Computed values

[ωB97M-V//ωB97X-D3(BJ)] the gas-phase dissociation NbF4(NHMe) → NbF3(NHMe) + F (remark: not checked against measurements): bond dissociation energy D_0 = 5.34 eV
[CCSD(T)//ωB97X-D3(BJ)] NbO(OH)3 → Nb(OH)3 + O (gas phase) (remark: not checked against measurements; a ground state's spin is unsure): bond dissociation energy D_0 = 7.91 eV